First-principles data

MgIn2S4 (I-42m)
functional: r2SCAN+rVV10
electron DOS effective mass: 0.23 m₀
effective density of states in the conduction band at 300 K: 2.8e+18 per cm³
E_CB2 − E_CB1: 1.45 eV
hole eff. mass: 1.1 m₀
hole density-of-states effective mass: 3.4 m₀
hole effective density of states (Nv) at 300 K: 1.6e+20 per cm³

CuGaTeS (No. 24)
functional: r²SCAN
electron DOS effective mass: 0.13 m₀
effective density of states in the conduction band at 300 K: 1.2e+18 per cm³
E_CB2 − E_CB1: 1.26 eV
hole eff. mass: 0.64 m₀
hole density-of-states effective mass: 0.70 m₀
hole effective density of states (Nv) at 300 K: 1.5e+19 per cm³